When orthorhombic Zn$_2$AuLa (Cmcm) is calculated with r2SCAN, the calculated electronic band gap is 0.00 eV.
We ran HSE06 on rhombohedral WTa$_2$Ba$_4$O$_{12}$ (R3m) and found that its calculated electronic band gap is 4.35 eV.
When tetragonal FeRb$_4$SbCl$_{12}$ (P4/mmm) is calculated with HSE06, the calculated electronic band gap is 1.79 eV.
When triclinic C$_{15}$H$_{15}$NO$_4$S (P$\bar{1}$) is calculated with HSE06, the calculated electronic band gap is 3.94 eV.
We ran HSE06 on orthorhombic NH$_6$CuSe$_2$O$_6$Cl (Pnma) and found that its calculated electronic band gap is 4.02 eV.
We ran HSE06 on orthorhombic CrO$_3$ (Ama2) and found that its calculated electronic band gap is 3.41 eV. Measurements on it find an optical gap of 2.0 eV (crystalline).
When monoclinic IrNa$_3$F$_6$ (P2$_1$/c) is calculated with HSE06, the calculated electronic band gap is 4.79 eV.
When trigonal V$_2$CrSe$_4$S$_2$ (P3m1) is calculated with HSE06, the calculated electronic band gap is 0.00 eV.
When tetragonal Bi$_4$Ca$_8$H$_2$O (I4/mmm) is calculated with r²SCAN+rVV10, the calculated electronic band gap is 1.00 eV.
When hexagonal Nb$_3$CrS$_6$ (P6$_3$22) is calculated with HSE06, the calculated electronic band gap is 0.00 eV.
When rhombohedral Mo$_2$VTi$_2$ (R$\bar{3}$m) is calculated with r2SCAN, the calculated electronic band gap is 0.00 eV.
We ran r²SCAN+rVV10 on monoclinic Bi$_2$Sn$_2$Sr (P2$_1$/m) and found that its calculated electronic band gap is 0.00 eV.